Computed values

formula  symmetry  case  functional  remark  result
α-cristobalite SiO$_{2}$(101) surface with 4.9 single silanol groups per nm²  -  band of the umbrella of CH3 bonded to N (4 modes per cell) at the reacting site after the step O-Mo(NMe2)3* → O-MoH(NMe2)2* + MeN=CH2 (earlier: Mo(NMe2)4 binds at O-H and loses NMe2 as HNMe2), supercell cross-section 1.6 nm²  r2SCAN+rVV10  such values missed their lab check in r2SCAN+rVV10; the product may have lower forms  intensity-weighted ⟨ν̃_harm⟩ 1430 cm^-1; ω$_{harm}$ (D in place of H) 1081 cm^-1
hexagonal MoP  No. 187  Cl bound to the P vacancy, Cl adjacent to 6 Mo and 2 P, including the cost of creating the P vacancy, relative to gas-phase Cl$_{2}$ and pure phosphorus  r2SCAN+rVV10 on rescaled r2SCAN geometries  not checked against measurements  solution energy E$_{sol}$ excluding zero-point energy 2.91 eV; solution energy with zero-point vibrational energy (ZPVE) evaluated at the r2SCAN level 2.94 eV